First-principles data

O at an interstitial site in a-InGaZnO$_4$, at a site where it rests at charge 0 as a peroxide ion, with O bonded to Ga at 2.04 Å, Zn at 2.16 Å, In at 2.27 Å, and O bonded to Ga at 2.06 Å, Ga at 2.15 Å, In at 2.42 Å by HISS (remark: a learned potential made the glass; not checked against measurements, and a related check on crystals missed; a single hole may be bound too weakly; one site in one model; a lower form of another sort isn't counted) => charge-state transition level (0/-) under the CBM 0.83 eV, acceptor ionization energy (0/-) 2.66 eV